Simulation summary

## Al(CH$_{3}$)F(a) → AlF(a) + CH$_{3}$(a) on the molybdenum (111) surface
rev-vdW-DF2 results
remark: this method missed its lab check
energy barrier for the surface reaction from the adsorbed initial state: 0.49 eV

## Ru–C$_{2}$H$_{4}$ bond cleavage in adsorbed Ru(C$_{2}$H$_{4}$), giving Ru* + C$_{2}$H$_{4}$*, on Ru(10$\bar{1}$1)
RPBE//rev-vdW-DF2 results
remark: DFT didn't follow the whole path
energy barrier for the surface reaction from the adsorbed initial state: 0.70 eV

## surface reaction cyclo[CCCH$_{2}$CH$_{2}$CHCHCHCH$_{2}$](ads) → cyclo[CCCH$_{2}$CH$_{2}$CCHCHCH$_{2}$](ads) + H(ads) on Rh(211)
optB88-vdW//rev-vdW-DF2 results
remark: the same calculation in rev-vdW-DF2 missed its lab check
energy barrier for the surface reaction from the adsorbed initial state: 0.99 eV